compound; symmetry; case; theory; result
Lu₂TaNbO₈; Immm; +2.4% uniaxial strain along [001]; r2SCAN meta-GGA; "lattice constant a 6.372 Å; lattice parameter b 6.854 Å; cell parameter along the c axis 7.200 Å; D_calc 7.940 g cm⁻³; mean distance to the closest neighbouring atom 2.017 Å; minimum first-shell distance around Ta 1.954 Å"
BaPbHf2O6; P4/mmm; -2.4% biaxial strain in the (001) plane; r2SCAN meta-GGA; "lattice constant a 5.734 Å; cell parameter along the c axis 4.213 Å; D_calc 9.560 g cm⁻³; mean distance to the closest neighbouring atom 2.211 Å; minimum first-shell distance around Ba 2.867 Å; distance from barium to the furthest atom in its first coordination sphere 2.923 Å"